Calculated properties

Formula, Space group, Method, Result
Ba3Ag2Au3, #189, r2SCAN+rVV10, shear modulus 17 GPa; Young's modulus 44 GPa
BiPtTe, P213, r2SCAN+rVV10, magnetic moment 0.00 μB/atom